SG4 run on L12 TaCo3 finished: DOS within ~0.4 eV of E_F = 1.075 states/eV per atom
HSE06 run on TaMo3 (P4/mmm) finished: DOS within ~0.4 eV of E_F = 0.392 states/eV per atom